First-principles data

According to r2SCAN ΔSCF on r2SCAN+rVV10 geometries, a surface Zr atom (bonded to 6 O and H; 1.4 Å below the adsorbate-free surface's top heavy atom) beside intact adsorbed SiH2(NHtBu)2 on bare m-ZrO2(-111) surface (coverage 0.75 × 10¹⁴ cm⁻²) (remark: its lab check passed, but had no case like this; its calibration, in a metal, may not carry over; less sure for a transition metal in a compound) has a Zr 3d5/2 core ionization energy (relative to the vacuum level of the surface with no adsorbate, calibrated using one experimental peak) of 186.73 eV.